DFT results

| compound | system | method | remark | ¹⁷O quadrupolar coupling constant C_Q [MHz] |
|---|---|---|---|---|
| amorphous InGaZnO4 (cooled at 270 K/ps) | O atom (bonded to 2 In and 1 Ga at 1.84 to 2.20 Å), defect-free, quenched sample 1 | LAK on r2SCAN geometries | such values missed their lab check; a learned potential made the glass; the sign means little, as η is near 1 | 5.44 |